InTi4Te8 (R-3m)
functional: r²SCAN+rVV10
centroid of the occupied Te 5s PDOS (E_F = 0): -11.45 eV
5p-projected electron count per Te site in the occupied bands: 4.4
centroid of the occupied Te 5p PDOS (E_F = 0): -3.04 eV

Sn6TeSe5 (C2/m)
functional: r²SCAN+rVV10
centroid of the occupied Te 5p PDOS (E_F = 0): -3.46 eV
4p-projected electron count per Se site in the occupied bands: 4.5
centroid of the occupied Se 4p PDOS (E_F = 0): -3.68 eV